Computed values

amorphous SiO2 with 4.1 OH per nm², band of the O-H stretch of OH bonded to Hf (one mode per cell) at the reacting site after the step (O)2HfCl2* + H2O → (O)2HfCl(OH)* + HCl (earlier: HfCl4 binds at O-H and loses Cl as HCl, then the grafted group loses Cl as HCl to another O-H), 1.5 nm² cell by r²SCAN+rVV10 (remark: one small patch, and a learned potential made the glass; the product may have lower forms) => average length of the stretching bonds 0.957 Å, interatomic force constant along the bond axis, from the Cartesian Hessian 51.9 eV/Å²
clean Si(001)-2×1, band of the Si-Ge stretch of GeH3 bonded to Si (mixed with the motion of the slab's own bonds; one mode per cell) at the reacting site after the step GeH4(g) → GeH3* + H* (at the two atoms of one dimer (bare Si and bare Sn)), 2.4 nm² cell by rev-vdW-DF2 (remark: the product may have lower forms) => average length of the stretching bonds 2.391 Å